First-principles data

r2SCAN+rVV10 gives a wurtzite-phase Al0.67Sc0.33N(0001) layer between two platinum (111) contacts held at the same potential (8 cation planes thick, ordered alloy with zigzag chains of the rarer cation, fcc Pt strained to fit the film, abrupt single-domain model, polarized from bottom to top, with one added H atom in the bottom electrode, one per 55 Å², neutral cell, planes counted from the interface that the polarization points away from) (remark: not checked against measurements) a cation–anion polar displacement along the film normal in cation plane 1 of 0.44 Å, a cation–anion polar displacement along the film normal in cation plane 2 of 0.51 Å, a cation–anion polar displacement along the film normal in cation plane 3 of 0.52 Å, a cation–anion polar displacement along the film normal in cation plane 4 of 0.51 Å, a cation–anion polar displacement along the film normal in cation plane 5 of 0.51 Å and a cation–anion polar displacement along the film normal in cation plane 6 of 0.51 Å.